We ran optB88-vdW on Cs2AlGaH4 (Pm) (remark: doubtful: it includes the strain energy of another functional's geometry) and found that its mixing enthalpy with respect to Cmcm CsAlH2 and Cmcm CsGaH2 is -6.049 meV per atom.